Computed values

When Si: silicon with 2 B and 1 N added, and 2 Si removed, in charge state −1, structure 396daa is calculated with PBEsol, the energy from the start is -0.37 eV.
We ran PBEsol on HfO2: polar orthorhombic HfO2 with 1 C and 1 La added, and 1 Hf and 2 O removed, in charge state +1, structure 189c47 and found that its energy from the start is -0.23 eV.